The recoil ejection of Cl from the surface of a-HfO2, initially bare, after adding HCl at 0.8 nm⁻² (topmost Cl, bonded to 1 surface Hf atom, initial velocity along the outward normal, 1.19 nm² supercell, T = 0 K) was studied in HSE06 on r2SCAN geometries (remark: not checked against measurements; a learned potential made the glass), where its frozen-geometry removal energy E_rem of neutral Cl equals 5.42 eV.